Simulation summary

Compound; Case; Functional; Remark; Ionisation energy (mean of both faces) [eV]; Electron affinity (mean of both faces) [eV]; Calculated band gap (counting any surface states) [eV]
M-phase (P21/c) HfO2 (110) film with 8 layers of metal ions and vacuum on both sides; 38 Å² surface cell, 3 O swapped for NH on each of the top and bottom faces; r²SCAN+rVV10; "not checked against measurements; sensitive to the arrangement of H; the k-mesh can miss a band edge"; 4.69; 1.29; 3.40